With r²SCAN+rVV10, we obtain for Nb$_{3}$Sn (111) (Pm$\bar{3}$n)/MgBe$_{2}$N$_{2}$ (0001) (P$\bar{3}$m1) a shortest distance across the interface of 2.20 Å and an interface dipole Δ of 1.07 eV.